Relaxed structures from a DFT study of N on O's site next to Sn on In's site in InGaZnO4 (P2/m)

They can include metastable forms and reference structures, such as a clean host or a free molecule. Learned potentials proposed many of the starting structures, and made any amorphous part.

A periodic cell (Ga24In23NO95SnZn24, charge +3, net moment 1 μB), relaxed in HSE06:
168
Lattice="-6.6269 -7.6318 8.5523 -6.6422 7.5823 -8.6074 -3.3892 -9.5682 -8.6349" pbc="T T T"
Zn -10.032 -1.997 -17.077
O -9.94 -1.956 -14.949
Ga -8.331 -2.931 -14.646
O -13.35 -5.81 -12.825
O -10.003 -0.078 -12.786
O -10.009 -5.776 -12.679
O -6.709 -5.737 -12.746
O -11.63 -2.922 -12.67
O -8.334 -2.929 -12.728
O -8.315 2.827 -12.661
In -11.681 -4.845 -11.683
In -8.34 0.906 -11.66
In -8.384 -4.842 -11.648
In -10.014 -1.969 -11.631
In -6.692 -1.915 -11.615
O -11.71 -6.769 -10.694
O -6.717 -3.869 -10.553
O -8.371 -1.007 -10.649
O -8.366 -6.732 -10.548
O -10.009 -3.884 -10.539
Ga -15.001 -6.77 -8.662
Zn -11.684 -6.74 -8.705
Zn -5.042 -6.736 -8.683
Zn -8.353 -0.986 -8.669
Ga -13.367 -9.627 -8.636
Ga -8.372 -6.759 -8.612
Ga -10.037 -3.876 -8.608
Zn -6.688 -3.86 -8.583
Ga -5.018 -0.987 -8.589
Ga -6.677 1.857 -8.583
Ga -8.318 4.709 -8.603
O -13.4 -7.755 -8.488
O -6.753 -7.721 -8.432
O -8.393 -4.848 -8.409
O -10.067 -1.992 -8.408
O -6.707 3.743 -8.418
O -9.98 -7.664 -8.313
O -11.635 -4.798 -8.301
O -4.984 -4.786 -8.333
O -6.634 -1.92 -8.317
O -8.287 0.947 -8.278
O -13.396 -9.635 -6.495
O -6.728 -9.615 -6.478
O -15.021 -6.777 -6.5
O -8.389 -6.755 -6.482
O -10.033 -3.897 -6.465
O -3.405 -3.89 -6.464
O -5.063 -1.005 -6.451
O -9.972 -9.564 -6.358
O -11.615 -6.695 -6.361
O -4.953 -6.682 -6.363
O -6.609 -3.822 -6.446
O -11.68 -1.027 -6.448
O -6.702 1.851 -6.427
O -8.344 4.701 -6.446
O -13.251 -3.816 -6.304
O -8.263 -0.962 -6.342
O -9.93 1.89 -6.3
O -4.918 4.78 -6.292
Ga -8.343 -10.523 -6.176
Ga -10.002 -7.676 -6.174
Ga -11.645 -4.812 -6.159
Zn -11.682 -10.541 -6.073
Zn -13.32 -7.692 -6.085
Zn -6.679 -7.679 -6.083
Ga -3.341 -7.636 -6.095
Zn -8.342 -4.83 -6.073
Ga -4.984 -4.812 -6.125
Zn -9.977 -1.954 -6.126
Ga -6.653 -1.915 -6.13
Zn -3.355 -1.943 -6.092
Ga -8.305 0.93 -6.138
Zn -5.049 -10.534 -6.024
Zn -4.989 0.937 -6.037
Zn -6.645 3.783 -6.028
O -8.352 -10.521 -4.231
O -10.002 -7.675 -4.23
O -11.637 -4.803 -4.205
O -5.035 -4.798 -4.209
O -6.669 -1.972 -4.209
O -8.327 0.896 -4.184
O -9.993 -13.344 -4.13
O -11.698 -10.532 -4.069
O -13.297 -7.665 -4.101
O -6.649 -7.652 -4.103
O -8.284 -4.792 -4.111
O -13.204 -1.879 -4.149
O -9.998 -1.92 -4.101
O -3.365 -1.948 -4.097
O -11.648 0.797 -4.029
O -4.962 0.936 -4.045
In -11.655 -12.438 -3.09
In -8.341 -12.413 -3.114
In -9.999 -9.574 -3.113
In -6.683 -9.567 -3.101
In -11.643 -6.723 -3.103
In -8.327 -6.727 -3.114
In -5.022 -6.708 -3.074
In -13.295 -3.885 -3.091
In -9.955 -3.895 -3.099
In -3.361 -3.846 -3.065
Sn -11.546 -1.065 -3.093
In -8.283 -1.001 -3.084
In -5.006 -0.985 -3.059
In -1.755 -1.003 -3.145
In -9.951 1.868 -3.077
In -6.645 1.871 -3.059
In -6.661 -3.858 -3.046
In -3.332 1.89 -3.027
O -11.687 -14.361 -2.122
O -6.707 -11.479 -2.096
O -8.354 -8.631 -2.104
O -9.987 -5.786 -2.099
O -3.384 -5.751 -2.074
O -11.617 -2.877 -2.112
O -5.02 -2.9 -2.064
O -6.671 -0.05 -2.069
O -8.369 -14.361 -2.02
O -9.997 -11.475 -1.989
O -11.638 -8.62 -1.975
O -13.292 -5.768 -1.98
O -6.678 -5.761 -1.96
O -8.331 -2.898 -1.979
O -1.658 -2.83 -1.964
O -10.012 -0.106 -2.001
O -5.03 -8.601 -1.948
O -3.305 -0.037 -1.95
Ga -9.995 -11.488 -0.05
Zn -6.687 -11.462 -0.118
Zn -8.33 -8.608 -0.137
Zn -9.969 -5.766 -0.113
Zn -3.351 -5.729 -0.089
Zn -11.619 -2.925 -0.081
Zn -4.99 -2.882 -0.072
Zn -6.649 -0.033 -0.076
Ga -5.037 -8.597 -0.018
Ga -6.681 -5.753 -0.024
Ga -8.336 -2.902 -0.017
Ga -3.329 -0.031 0.005
O -8.389 -12.474 0.145
O -9.957 -15.277 0.233
O -10.034 -9.602 0.183
O -11.685 -6.739 0.173
O -5.071 -6.716 0.202
O -6.724 -3.875 0.184
O -11.577 -0.984 0.231
O -8.375 -1.02 0.156
O -1.696 -0.985 0.178
O -6.636 -9.524 0.313
O -8.269 -6.687 0.329
O -9.923 -3.839 0.291
O -3.27 -3.797 0.297
O -4.933 -0.938 0.304
O -8.351 -2.895 2.15
O -6.686 -5.755 2.199
O -8.249 -8.573 2.339
O -9.883 -5.706 2.318
O -4.91 -2.835 2.252
Ga -6.634 -9.525 2.416
Ga -8.278 -6.687 2.447
Zn -8.316 -12.42 2.507
Zn -4.99 -6.679 2.512
Ga -9.931 -3.827 2.477
Zn -6.634 -3.805 2.505
Ga -3.303 -3.805 2.468
O -8.253 -6.713 4.447
In -6.644 -5.652 5.467
N -6.477 -7.712 6.616

A periodic cell (Ga24In23NO95SnZn24, charge +1, net moment 1 μB), relaxed in HSE06:
168
Lattice="-6.6269 -7.6318 8.5523 -6.6422 7.5823 -8.6074 -3.3892 -9.5682 -8.6349" pbc="T T T"
O -9.962 -1.942 -14.978
Ga -8.352 -2.922 -14.704
O -13.345 -5.806 -12.83
O -6.712 -5.769 -12.792
O -8.365 -2.918 -12.787
O -10.002 -0.077 -12.797
O -10.004 -5.773 -12.687
O -11.643 -2.92 -12.683
O -8.306 2.807 -12.669
In -11.677 -4.841 -11.689
In -8.362 -4.828 -11.667
In -10.01 -1.972 -11.655
In -8.336 0.892 -11.666
In -6.689 -1.957 -11.648
O -11.709 -6.765 -10.698
O -6.723 -3.873 -10.662
O -8.364 -1.02 -10.664
O -8.366 -6.729 -10.557
O -10.013 -3.881 -10.558
Ga -14.997 -6.76 -8.653
Zn -11.676 -6.74 -8.709
Zn -5.054 -6.702 -8.671
Zn -6.692 -3.856 -8.675
Zn -8.337 -1.006 -8.681
Ga -13.371 -9.623 -8.636
Ga -6.73 -9.586 -8.619
Zn -3.4 -9.551 -8.584
Ga -8.375 -6.735 -8.614
Ga -10.02 -3.882 -8.619
Ga -5.025 -1.003 -8.581
Ga -6.679 1.845 -8.584
Ga -8.322 4.697 -8.596
O -13.394 -7.747 -8.474
O -6.763 -7.705 -8.41
O -8.411 -4.852 -8.406
O -10.053 -2.001 -8.42
O -6.709 3.728 -8.395
O -9.974 -7.658 -8.317
O -11.618 -4.803 -8.311
O -4.98 -4.767 -8.287
O -6.631 -1.917 -8.28
O -8.284 0.93 -8.279
O -13.392 -9.635 -6.505
O -6.732 -9.611 -6.478
O -15.018 -6.78 -6.498
O -8.393 -6.751 -6.456
O -11.675 -1.027 -6.482
O -9.96 -9.554 -6.369
O -11.608 -6.697 -6.358
O -10.041 -3.885 -6.438
O -3.396 -3.867 -6.429
O -5.044 -1.017 -6.42
O -6.704 1.84 -6.422
O -8.346 4.704 -6.448
O -4.961 -6.671 -6.341
O -13.246 -3.838 -6.344
O -6.613 -3.818 -6.332
O -8.268 -0.968 -6.31
O -9.92 1.888 -6.309
O -4.921 4.774 -6.316
Ga -8.344 -10.525 -6.171
Ga -9.994 -7.671 -6.161
Ga -11.637 -4.815 -6.154
Zn -11.674 -10.543 -6.09
Zn -13.317 -7.695 -6.086
Zn -6.683 -7.667 -6.076
Ga -3.352 -7.633 -6.117
Zn -8.329 -4.812 -6.078
Ga -4.999 -4.786 -6.137
Zn -9.983 -1.951 -6.091
Ga -6.647 -1.937 -6.135
Ga -8.304 0.916 -6.13
Zn -5.041 -10.522 -6.043
Zn -3.332 -1.93 -6.037
Zn -4.989 0.923 -6.037
Zn -6.643 3.776 -6.034
O -8.347 -10.524 -4.227
O -10.001 -7.676 -4.217
O -11.641 -4.817 -4.2
O -5.01 -4.799 -4.193
O -13.179 -1.951 -4.209
O -6.667 -1.943 -4.187
O -8.322 0.905 -4.177
O -9.994 -13.388 -4.1
O -11.649 -10.524 -4.107
O -13.289 -7.679 -4.105
O -6.653 -7.652 -4.091
O -8.307 -4.789 -4.087
O -10.036 -1.894 -4.066
O -11.614 0.815 -4.061
O -4.967 0.94 -4.051
O -3.299 -1.914 -4.044
In -11.674 -12.435 -3.107
In -8.349 -12.421 -3.111
In -9.999 -9.578 -3.101
In -6.683 -9.565 -3.089
In -11.645 -6.735 -3.091
In -8.329 -6.717 -3.097
In -5.016 -6.702 -3.077
In -13.297 -3.888 -3.103
In -9.971 -3.878 -3.089
In -6.658 -3.851 -3.076
In -3.346 -3.843 -3.068
Sn -11.616 -1.029 -3.058
In -8.297 -0.993 -3.078
In -4.993 -0.979 -3.058
In -9.956 1.868 -3.082
In -6.637 1.876 -3.054
In -1.686 -0.979 -3.009
In -3.326 1.89 -3.04
O -11.712 -14.345 -2.105
O -6.707 -11.484 -2.095
O -8.355 -8.63 -2.095
O -10.002 -5.78 -2.085
O -3.37 -5.758 -2.07
O -11.637 -2.874 -2.095
O -5.018 -2.9 -2.068
O -6.674 -0.043 -2.061
O -8.337 -14.335 -2
O -9.998 -11.481 -1.984
O -11.647 -8.632 -1.973
O -5.019 -8.602 -1.954
O -13.292 -5.776 -1.978
O -6.669 -5.752 -1.964
O -8.331 -2.891 -1.977
O -10.02 -0.095 -1.984
O -1.67 -2.906 -1.934
O -3.346 -0.012 -1.923
Zn -6.679 -11.469 -0.111
Zn -8.325 -8.614 -0.113
Zn -9.97 -5.772 -0.096
Zn -3.345 -5.736 -0.089
Zn -11.626 -2.918 -0.075
Zn -4.995 -2.885 -0.081
Zn -6.643 -0.027 -0.073
Ga -10.005 -11.484 -0.039
Ga -5.024 -8.604 -0.015
Ga -6.676 -5.754 -0.022
Ga -8.328 -2.902 -0.02
O -9.963 -15.251 0.241
O -8.393 -12.464 0.16
O -10.037 -9.602 0.172
O -11.692 -6.752 0.176
O -5.063 -6.719 0.185
O -6.719 -3.873 0.176
O -8.372 -1.019 0.163
O -1.705 -0.988 0.168
O -6.623 -9.534 0.292
O -8.264 -6.685 0.302
O -9.921 -3.831 0.281
O -3.282 -3.802 0.318
O -11.589 -0.972 0.251
O -4.936 -0.949 0.317
O -8.342 -2.907 2.142
O -6.684 -5.76 2.162
O -8.233 -8.572 2.285
O -9.889 -5.719 2.264
O -4.92 -2.84 2.271
Ga -6.623 -9.541 2.431
Zn -8.32 -12.42 2.503
Ga -8.275 -6.69 2.467
Zn -4.988 -6.683 2.523
Ga -9.933 -3.837 2.457
Zn -6.637 -3.825 2.543
Ga -3.306 -3.808 2.465
O -8.276 -6.689 4.421
In -6.639 -5.7 5.566
N -6.594 -7.706 6.514

A periodic cell (Ga24In23NO95SnZn24), relaxed in HSE06:
168
Lattice="-6.6269 -7.6318 8.5523 -6.6422 7.5823 -8.6074 -3.3892 -9.5682 -8.6349" pbc="T T T"
O -9.972 -1.941 -14.925
Ga -8.346 -2.917 -14.744
O -13.352 -5.84 -12.813
O -6.707 -5.785 -12.786
O -8.367 -2.929 -12.793
O -10.011 -0.065 -12.788
O -10.002 -5.776 -12.687
O -11.654 -2.931 -12.684
O -8.306 2.827 -12.66
In -11.681 -4.851 -11.691
In -8.362 -4.828 -11.677
In -10.01 -1.977 -11.679
In -6.692 -1.962 -11.689
In -8.337 0.897 -11.669
O -11.692 -6.748 -10.684
O -6.716 -3.877 -10.674
O -8.362 -1.024 -10.678
O -8.362 -6.732 -10.558
O -10.015 -3.882 -10.561
Zn -11.685 -6.741 -8.703
Zn -5.042 -6.717 -8.677
Zn -6.691 -3.859 -8.689
Zn -8.334 -1.009 -8.693
Ga -6.723 -9.593 -8.616
Ga -8.374 -6.738 -8.617
Ga -10.023 -3.887 -8.622
Ga -5.033 -1.006 -8.602
Ga -6.676 1.852 -8.589
O -13.399 -7.728 -8.41
O -6.761 -7.711 -8.418
O -8.408 -4.855 -8.416
O -10.054 -2.003 -8.428
O -6.714 3.74 -8.41
O -9.974 -7.657 -8.308
O -11.63 -4.798 -8.308
O -4.984 -4.778 -8.293
O -6.629 -1.925 -8.294
O -8.277 0.928 -8.301
O -13.378 -9.626 -6.452
O -6.738 -9.606 -6.462
O -15.039 -6.765 -6.477
O -8.387 -6.749 -6.459
O -10.037 -3.896 -6.463
O -11.68 -1.032 -6.505
O -6.69 1.846 -6.46
O -9.948 -9.552 -6.356
O -3.406 -3.866 -6.431
O -5.057 -1.015 -6.42
O -9.914 1.887 -6.35
O -8.35 4.687 -6.431
O -11.6 -6.687 -6.347
O -4.968 -6.67 -6.338
O -13.248 -3.824 -6.324
O -6.614 -3.813 -6.33
O -8.268 -0.965 -6.344
O -4.921 4.755 -6.293
Ga -8.34 -10.528 -6.165
Ga -9.991 -7.669 -6.163
Ga -11.638 -4.809 -6.154
Zn -11.678 -10.545 -6.116
Zn -5.036 -10.525 -6.06
Zn -13.323 -7.694 -6.113
Zn -6.683 -7.668 -6.07
Ga -3.36 -7.645 -6.12
Zn -8.329 -4.811 -6.077
Ga -5.005 -4.788 -6.133
Zn -9.98 -1.956 -6.103
Ga -6.658 -1.932 -6.123
Ga -8.291 0.921 -6.138
Zn -3.346 -1.93 -6.046
Zn -4.992 0.922 -6.039
Zn -6.64 3.776 -6.032
O -8.347 -10.538 -4.221
O -9.998 -7.673 -4.218
O -11.647 -4.807 -4.201
O -5.015 -4.793 -4.19
O -13.184 -1.901 -4.186
O -6.695 -1.929 -4.177
O -8.273 0.934 -4.218
O -9.997 -13.389 -4.113
O -11.64 -10.537 -4.117
O -13.293 -7.664 -4.113
O -6.656 -7.651 -4.084
O -8.31 -4.793 -4.091
O -10.051 -1.948 -4.117
O -3.311 -1.912 -4.055
O -11.658 0.836 -4.116
O -4.958 0.94 -4.055
In -11.669 -12.448 -3.112
In -8.353 -12.443 -3.104
In -10.002 -9.585 -3.114
In -6.685 -9.571 -3.092
In -11.65 -6.73 -3.102
In -8.334 -6.713 -3.096
In -5.017 -6.699 -3.07
In -13.293 -3.868 -3.096
In -9.978 -3.86 -3.092
In -6.67 -3.84 -3.077
In -3.348 -3.832 -3.062
Sn -11.587 -0.981 -3.055
In -5 -0.977 -3.062
In -6.641 1.873 -3.058
In -8.34 -0.969 -3.037
In -1.674 -0.964 -3.045
In -9.954 1.825 -3.035
In -3.326 1.887 -3.033
O -11.69 -14.373 -2.113
O -6.714 -11.491 -2.097
O -8.361 -8.634 -2.102
O -10.01 -5.771 -2.094
O -3.369 -5.748 -2.068
O -5.021 -2.895 -2.071
O -11.664 -2.849 -2.095
O -6.649 -0.038 -2.053
O -8.377 -14.339 -1.987
O -10.001 -11.485 -1.983
O -11.65 -8.636 -1.991
O -5.021 -8.608 -1.959
O -13.292 -5.766 -1.983
O -6.673 -5.75 -1.963
O -8.326 -2.914 -1.965
N -10.029 -0.081 -2.006
O -1.665 -2.86 -1.945
O -3.315 -0.021 -1.926
Zn -6.687 -11.47 -0.116
Zn -8.332 -8.62 -0.122
Zn -9.976 -5.766 -0.105
Zn -3.341 -5.733 -0.081
Zn -11.626 -2.9 -0.079
Zn -4.992 -2.883 -0.082
Ga -9.986 -0.056 -0.086
Zn -6.646 -0.029 -0.07
Ga -8.365 -14.348 -0.038
Ga -10.011 -11.489 -0.041
Ga -5.028 -8.61 -0.02
Ga -6.68 -5.754 -0.021
Ga -8.329 -2.901 -0.015
Ga -1.684 -2.875 0.01
O -8.398 -12.462 0.168
O -10.046 -9.605 0.171
O -11.69 -6.76 0.155
O -5.066 -6.722 0.173
O -6.713 -3.872 0.181
O -8.356 -1.026 0.221
O -1.717 -0.995 0.207
O -9.964 -15.274 0.254
O -6.632 -9.537 0.282
O -8.272 -6.691 0.288
O -9.927 -3.829 0.277
O -3.281 -3.795 0.297
O -11.581 -0.979 0.349
O -4.932 -0.948 0.318
O -6.697 -5.763 2.14
O -9.895 -5.724 2.25
O -8.345 -2.927 2.15
O -8.239 -8.577 2.283
O -4.911 -2.845 2.273
Ga -6.622 -9.53 2.441
Zn -8.325 -12.414 2.51
Ga -8.285 -6.693 2.454
Zn -4.988 -6.682 2.505
Ga -9.939 -3.844 2.461
Zn -6.635 -3.828 2.535
Ga -3.304 -3.82 2.487
O -8.291 -6.699 4.406
In -6.633 -5.73 5.52
O -6.603 -7.697 6.514
Zn -6.626 -7.641 8.529
